Simulation summary

When Cs6PtBi (Fm-3m, No. 225) is calculated with r²SCAN, the mass per unit volume is 2.65 g cm⁻³, the energy of cohesion is 1.66 eV atom⁻¹ and the DOS at the Fermi level is 0.39 per eV per atom.
When HfNb2O7 (P63/mmc, No. 194) is calculated with GGA-PBE, the mass per unit volume is 3.46 g cm⁻³, the decomposition energy (negative if stable) is 10 meV/atom and the energy of cohesion is 7.12 eV atom⁻¹.
Experimentally, CdO (Fm-3m) has a density of 8.11 g/cm³ (specific gravity) and a cohesive energy of 148 kcal/mol (six-coordinate structure). We ran r2SCAN+rVV10 on CdO (P63/mmc, No. 194) and found that its mass per unit volume is 7.04 g cm⁻³ and its energy of cohesion is 3.33 eV atom⁻¹.
As measured, VB (Cmcm) has a density of 5.6 g/cm³. We ran GGA-PBE on VB (Pnma) and found that its mass per unit volume is 5.63 g cm⁻³, its decomposition energy (negative if stable) is 8 meV/atom, its energy of cohesion is 6.67 eV atom⁻¹ and its DOS at the Fermi level is 0.26 per eV per atom.
When GaP (F-43m) is measured, the cohesive energy is 3.56 eV per atom. When GaP (zincblende, F-43m) is measured, the density is 4138 kg/m³ (298 K). We ran r²SCAN on GaP (P6422) and found that its mass per unit volume is 4.55 g cm⁻³, its decomposition energy (negative if stable) is 257 meV/atom and its energy of cohesion is 3.38 eV atom⁻¹.
We ran r²SCAN on VMo2Si6 (C222) and found that its mass per unit volume is 5.82 g cm⁻³, its decomposition energy (negative if stable) is 20 meV/atom, its energy of cohesion is 5.33 eV atom⁻¹ and its DOS at the Fermi level is 0.27 per eV per atom.
We ran r2SCAN+D4 on Cl2·H2O (P21, No. 4) and found that its mass per unit volume is 1.72 g cm⁻³ and its decomposition energy (negative if stable) is 30 meV/atom.
When Mg3In2O6 (C2/m, No. 12) is calculated with r²SCAN, the mass per unit volume is 5.32 g cm⁻³, the decomposition energy (negative if stable) is 90 meV/atom and the energy of cohesion is 4.82 eV atom⁻¹.
We ran r²SCAN on LaRh4Te (P-6m2) and found that its mass per unit volume is 9.96 g cm⁻³, its decomposition energy (negative if stable) is 175 meV/atom, its energy of cohesion is 5.13 eV atom⁻¹ and its DOS at the Fermi level is 1.21 per eV per atom.
Experimentally, Mn5O8 (phase not stated) has a density of 4.85 g/cm³ (293 K). When Mn5O8 (R-3m) is calculated with r2SCAN+U, the mass per unit volume is 3.71 g cm⁻³, the decomposition energy (negative if stable) is 201 meV/atom and the DOS at the Fermi level is 0.24 per eV per atom.
We ran r²SCAN on MgMnCu2P2 (Pmn21) and found that its mass per unit volume is 5.23 g cm⁻³, its decomposition energy (negative if stable) is 22 meV/atom and its energy of cohesion is 3.67 eV atom⁻¹.
When Li4IrO5 (I4/m, No. 87) is calculated with r²SCAN, the mass per unit volume is 5.78 g cm⁻³, the decomposition energy (negative if stable) is 53 meV/atom and the energy of cohesion is 4.40 eV atom⁻¹.